Calculated properties

r2SCAN+rVV10 predicts that K5LiO2S in P4/mmm has a volume of 25.8 Å³/atom. DFT-r2SCAN predicts that Ca2MgPd3As4 in P-4m2 has an average Ca Bader charge of 1.46 e, an average Mg Bader charge of 1.61 e, an average Pd Bader charge of -0.56 e and an average As Bader charge of -0.71 e. DFT-r2SCAN predicts that Rh3PtGa2 in P2/m has a nearest-neighbour bond length d(Rh–Ga) of 2.54 Å and a nearest-neighbour bond length d(Pt–Ga) of 2.63 Å. r2SCAN+U gives ZnMnCr2O6 in R3 an energy separation between the spin-up and spin-down valence band maxima of 1.13 eV and a CBM offset between the two spin channels of 0.89 eV.